Calculated properties

Calculations on RbNa₂TeH (P4/mmm) with GGA-PBEsol yield a K0 of 20 GPa. With PET-OMat-S+D3(BJ) (machine-learned potential), we obtain for SrPdCl₄ (I4/mcm) a K0 of 39 GPa. Calculations on Sr₂AlAsO₆ (Fm3̄m) with PET-MAD-S 1.6 (machine-learned potential) yield a K0 of 185 GPa. With GGA-PBEsol, we obtain for MgCu2SiS4 (I-42m) a K0 of 84 GPa. Calculations on Cu₃Sn₄ (C2/m) with r²SCAN yield a K0 of 81 GPa. Calculations on BaPtSn₂Si (I4mm) with GGA-PBEsol yield a K0 of 77 GPa. Calculations on MgLaCu (P4/nmm) with HSE yield a K0 of 42 GPa. Calculations on Sc₂PtO₂ (I4/mmm) with SevenNet-l3i5 (machine-learned potential) yield a K0 of 109 GPa. Calculations on La₂Rh (Pnnm) with MACE-MPA-0 (machine-learned potential) yield a K0 of 41 GPa. Calculations on In4PBiSb2 (Amm2) with GGA-PBEsol yield a K0 of 44 GPa. With MACE-MPA-0 (machine-learned potential), we obtain for Ni₆Ga₄AlSn (I4/mmm) a K0 of 148 GPa. Calculations on ScIrRhGa (F4̄3m) with HSE yield a K0 of 198 GPa. With GGA-PBEsol, we obtain for NaLiTiF₆ (P312) a K0 of 51 GPa. Calculations on Ca₆SnO₈ (Fm3̄m) with GGA-PBEsol yield a K0 of 106 GPa. Calculations on Na₂LiNb₃O₆ (Cm) with GGA-PBEsol yield a K0 of 147 GPa. Calculations on Hf₄SiGe₃ (Pm) with GGA-PBEsol yield a K0 of 145 GPa.